Calculations on Na4Fe2SiAs4 [I-42m] with r2SCAN yield a largest atomic moment of 3.02 μB, a magnetisation of 0.00 T and a lead of parallel spins over the best other order of -158 meV per magnetic atom.
With r2SCAN, we obtain for TiTaFe3Si [P63mc] a largest atomic moment of 2.04 μB, a magnetisation of 0.00 T, a size of the spin polarisation at Fermi level of 0.0 % and a lead of parallel spins over the best other order of -8 meV per magnetic atom.
Calculations on ScOsGa2 [Pm-3m] with r2SCAN yield a largest atomic moment of 0.64 μB, a magnetisation of 0.12 T, a size of the spin polarisation at Fermi level of 19 % and a lead of parallel spins over the best other order of 162 meV per magnetic atom.
Calculations on perovskite CaRuO3 with PBE yield a largest atomic moment of 1.09 μB, a magnetisation of 0.40 T, a size of the spin polarisation at Fermi level of 79 % and a lead of parallel spins over the best other order of 5 meV per magnetic atom.